{"compound": "monoclinic zirconia", "system": "lanthanum–titanium complex (LaZr–TiZr), charge 0, spin 1/2, about C1 symmetry, nucleus: Zr with 7 O at 2.01 to 2.35 Å, 2.16 Å from the atom with the most spin", "method": "PBEsol on HSE06 geometries", "remark": "a lower, rearranged state exists; the isotropic part lacks core polarization", "b(⁹¹Zr) (axial hf coupling, A∥ = a + 2b) [MHz]": -0.80}